First-principles data

Within PBEsol, K3AuC4N4 (R3c) is found to have a lowest optical phonon frequency at Γ (imaginary shown as negative) of 33.06 cm^-1, a mean electronic dielectric constant ε∞ of 2.686, a mean long-wavelength refractive index of 1.639 and a ne − no of -0.017.